DFT results

Compound	Space group	System	Theory	Result
Zr4Co4Bi3Sb	P-43m	-	PBEsol	atomic volume 19.1 Å^3/atom
ordered Sn<sub>0.5</sub>Si<sub>0.125</sub>Ge<sub>0.375</sub>O<sub>2</sub>	Pmm2, no. 25	-	PBE	atomic volume 11.0 Å^3/atom
Na3LiS4	P-6m2	(11-20) surface, 10.8 Å film	PBE+D3(BJ)	electron affinity 3.03 eV
ordered Hf<sub>0.5</sub>Ti<sub>0.5</sub>GeSi	F222, no. 22	-	optB88-vdW	calculated band-gap energy 0.00 eV